Computed values

With r2SCAN, we obtain for a (10-10) slab of Nb-Ni compound NbNi2 [P63/mmc, No. 194] (8.2 Å film) an E_vac − EF of 4.28 eV.
With r2SCAN, we obtain for TiFeAs [P-62m] a heat of formation of -0.57 eV per atom.